DFT results

AsB₂Sb [R3m, No. 160] ([0001] axis strained by +2%, remaining dimensions unchanged) was studied in HSEsol, where its calculated minimum direct energy gap equals 2.301 eV. Within PW91, a sheet of GeSe (+3% biaxial strain in its plane) is found to have a calculated minimum direct energy gap of 1.341 eV. Cl₆K₂Sn [Fm3̄m, No. 225] (1 GPa) was studied in HSEsol, where its calculated minimum direct energy gap equals 3.516 eV. Within r²SCAN, Al₂LuO₆Y [P3̄m1, No. 164] (+1% equibiaxial strain in (101̄0)) is found to have a calculated minimum direct energy gap of 4.575 eV. Within HSE06@PBE, CsLuS₂ [R3̄m, No. 166] is found to have a calculated minimum direct energy gap of 3.852 eV. ordered GeS₀.₅Te₀.₅ [Cm, No. 8] (-2% equibiaxial strain in (100)) was studied in GW (G0W0@PBE), where its calculated minimum direct energy gap equals 0.486 eV. O₆Pb₂SnZr [P4/mmm, No. 123] (8 GPa) was studied in GLLB-SC, where its calculated minimum direct energy gap equals 4.578 eV. ordered Sn₀.₅Ge₀.₅Se₀.₅S₁.₅ [P1, No. 1] (-1% [001] uniaxial strain) was studied in GGA-PBE, where its calculated minimum direct energy gap equals 1.802 eV.